First-principles data

| formula | symmetry | system | theory | remark | isotropic ²⁷Al hyperfine coupling a [MHz] | axial ²⁷Al hyperfine coupling b (A∥ = a + 2b) [MHz] |
|---|---|---|---|---|---|---|
| aluminium nitride (AlN) | - | As_N, charge +1, spin 1/2, about C3v symmetry, nucleus: Al with 4 N at 1.88 to 1.90 Å, 3.61 Å from the atom with the most spin, mean of 6 alike | HSE06 | the isotropic part lacks core polarization | -1.94 | 0.29 |
| α-Al2O3 | R-3c | F on O's site, charge 0, spin 1/2, about C2 symmetry, nucleus: Al with 6 O at 1.86 to 1.99 Å, 3.51 Å from the atom with the most spin, mean of 2 alike | DD-PBE0 on HSE06 geometries | this charge is never the stable one; the isotropic part lacks core polarization | 16.1 | 0.60 |
| monoclinic HfO2 | P21/c | Al on Hf's site next to F on O's site, charge +1, spin 1/2, on the O site with 3 Hf at a mean 2.08 Å, about C1 symmetry, nucleus: Al with 5 O at 1.84 to 2.00 Å, part of the defect, 2.91 Å from the atom with the most spin | HSE06 | a lower, rearranged state exists; the isotropic part lacks core polarization | -5.32 | 0.43 |
| elemental silicon (Si) | - | Zn_Si-Al_Si associate, charge 0, spin 1/2, about Cs symmetry, nucleus: Al with 3 Si at 2.40 to 2.41 Å and 1 Zn at 2.88 Å, part of the defect, 4.02 Å from the atom with the most spin | DD-PBE0 on HSE06 geometries | the cell is far too small for this state; the isotropic part lacks core polarization | -4.96 | 2.41 |
| carbon (C) | Fd-3m | Al_C, charge +1, spin 1, about C3v symmetry, nucleus: Al with 4 C at 1.76 to 1.81 Å, part of the defect, 1.81 Å from the atom with the most spin | r2SCAN on HSE06 geometries | probably depends on the cell's size; the isotropic part lacks core polarization | -17.5 | -8.43 |